Crystal; Case; Theory; Remark; Result
a 4-atom Ag cluster on bare AlN(10-10); lowest form found, unreacted with the surface; r2SCAN+rVV10; this method missed its lab check; "Eb/n relative to isolated adatoms (positive = attractive) 0.69 eV; ΔE for detaching one adatom to infinite separation on the surface 1.00 eV; formation energy per metal atom (reference: bulk metal) 0.80 eV; cohesive energy per atom of the adsorbed cluster, including its bonding to the surface, vs. free atoms (positive = bound) 2.37 eV; reaction energy for dissociation into adsorbed fragments of 2 and 2 atoms 0.40 eV"
Mo_5 on clean RuAl(110); most stable structure located, not reacted with the substrate; DFT (PBEsol); the same calculation in r2SCAN+rVV10 missed its lab check; "Eb/n relative to isolated adatoms (positive = attractive) 0.36 eV; ΔE for detaching one adatom to infinite separation on the surface 0.81 eV; formation energy per metal atom (reference: bulk metal) 1.07 eV; cohesive energy per atom of the adsorbed cluster, including its bonding to the surface, vs. free atoms (positive = bound) 6.05 eV; reaction energy for dissociation into adsorbed fragments of 3 and 2 atoms 1.28 eV"
a 5-atom Cu cluster on Ru(0001), with a quarter layer of O in hcp hollows (2×2); lowest form found, unreacted with the surface; r2SCAN+rVV10; "this method missed its lab check; rests on an intact structure that is metastable against reacting with the surface; the slab's magnetism may be an artefact"; "Eb/n relative to isolated adatoms (positive = attractive) 0.41 eV; ΔE for detaching one adatom to infinite separation on the surface 0.44 eV; formation energy per metal atom (reference: bulk metal) 0.57 eV; cohesive energy per atom of the adsorbed cluster, including its bonding to the surface, vs. free atoms (positive = bound) 3.57 eV; reaction energy for dissociation into adsorbed fragments of 3 and 2 atoms 0.53 eV"
a 3-atom Rh cluster on TiN(111), with a full layer of O in the places of the next N, and H on one O in three; lowest form found, unreacted with the surface; r2SCAN+rVV10; "this method missed its lab check; rests on an intact structure that is metastable against reacting with the surface; an idealized termination"; "Eb/n relative to isolated adatoms (positive = attractive) 0.91 eV; ΔE for detaching one adatom to infinite separation on the surface 1.88 eV; formation energy per metal atom (reference: bulk metal) 3.12 eV; cohesive energy per atom of the adsorbed cluster, including its bonding to the surface, vs. free atoms (positive = bound) 2.67 eV"
a 6-atom Mg cluster on bare α-Al2O3(0001); lowest form found, unreacted with the surface; rev-vdW-DF2; "the same calculation in r2SCAN+rVV10 missed its lab check; the flat form isn't level"; "Eb/n relative to isolated adatoms (positive = attractive) 0.27 eV; ΔE for detaching one adatom to infinite separation on the surface 0.19 eV; formation energy per metal atom (reference: bulk metal) -0.14 eV; cohesive energy per atom of the adsorbed cluster, including its bonding to the surface, vs. free atoms (positive = bound) 1.51 eV; reaction energy for dissociation into adsorbed fragments of 4 and 2 atoms 1.01 eV; reaction energy for dissociation into adsorbed fragments of 3 and 3 atoms -0.09 eV"
adsorbed platinum cluster of 6 atoms on clean monoclinic HfO2(-111); most stable structure located, not reacted with the substrate; r2SCAN+rVV10; "this method missed its lab check; rests on an intact structure that is metastable against reacting with the surface"; "Eb/n relative to isolated adatoms (positive = attractive) 1.38 eV; ΔE for detaching one adatom to infinite separation on the surface 1.44 eV; formation energy per metal atom (reference: bulk metal) 1.63 eV; cohesive energy per atom of the adsorbed cluster, including its bonding to the surface, vs. free atoms (positive = bound) 4.48 eV; reaction energy for dissociation into adsorbed fragments of 4 and 2 atoms 1.44 eV; reaction energy for dissociation into adsorbed fragments of 3 and 3 atoms 1.50 eV"
2-atom iridium cluster supported on α-cristobalite SiO2(101) with Si-H groups at a coverage of 4.9 nm⁻²; best structure found, including reacted configurations; r2SCAN+rVV10; "this method missed its lab check; may include a change of the surface itself; it reacts with the surface, and a lower structure may well be missing"; Eb/n relative to isolated adatoms (positive = attractive) 1.13 eV
2-atom In nanocluster on the Si(100)-(2×1) surface whose dimer atoms are each terminated by one H; most stable structure located, not reacted with the substrate; HSE06+D3(BJ)//r2SCAN+rVV10; "the same calculation in r2SCAN+rVV10 missed its lab check; rests on an intact structure that is metastable against reacting with the surface; the program warned about an electronic state; the flat form isn't level"; "Eb/n relative to isolated adatoms (positive = attractive) 0.13 eV; ΔE for detaching one adatom to infinite separation on the surface 0.26 eV; cohesive energy per atom of the adsorbed cluster, including its bonding to the surface, vs. free atoms (positive = bound) 1.46 eV"
supported Co_4 cluster on bare c-TaN(100) with a distorted substrate; most stable structure located, not reacted with the substrate; DFT (PBEsol); "the same calculation in r2SCAN+rVV10 missed its lab check; a soft, vacancy-free slab, unlike the real crystal; the flat form isn't level"; "Eb/n relative to isolated adatoms (positive = attractive) 0.62 eV; ΔE for detaching one adatom to infinite separation on the surface 0.95 eV; formation energy per metal atom (reference: bulk metal) 1.30 eV; cohesive energy per atom of the adsorbed cluster, including its bonding to the surface, vs. free atoms (positive = bound) 4.52 eV; reaction energy for dissociation into adsorbed fragments of 2 and 2 atoms 0.85 eV"
cluster of 6 Sb atoms on a WSe2 monolayer; most stable structure located, not reacted with the substrate; r2SCAN+rVV10; this method missed its lab check; "Eb/n relative to isolated adatoms (positive = attractive) 2.11 eV; ΔE for detaching one adatom to infinite separation on the surface 2.58 eV; cohesive energy per atom of the adsorbed cluster, including its bonding to the surface, vs. free atoms (positive = bound) 2.36 eV; reaction energy for dissociation into adsorbed fragments of 4 and 2 atoms 1.35 eV; reaction energy for dissociation into adsorbed fragments of 3 and 3 atoms 2.57 eV"
a 4-atom Ru cluster on a free monolayer of MoS2, with one top S in 16 missing; lowest form found, unreacted with the surface; r2SCAN+rVV10; "this method missed its lab check; each separated part has a vacancy of its own; rests on an intact structure that is metastable against reacting with the surface"; "Eb/n relative to isolated adatoms (positive = attractive) -0.49 eV; ΔE for detaching one adatom to infinite separation on the surface -0.54 eV; reaction energy for dissociation into adsorbed fragments of 2 and 2 atoms 0.32 eV"
cluster of 2 Co atoms on the clean β-Mo2N(001) surface; most stable structure located, not reacted with the substrate; r2SCAN+rVV10; "this method missed its lab check; rests on an intact structure that is metastable against reacting with the surface; the slab's magnetism may be an artefact; its magnetic state differs between methods"; "Eb/n relative to isolated adatoms (positive = attractive) -0.02 eV; ΔE for detaching one adatom to infinite separation on the surface -0.04 eV; cohesive energy per atom of the adsorbed cluster, including its bonding to the surface, vs. free atoms (positive = bound) 3.74 eV"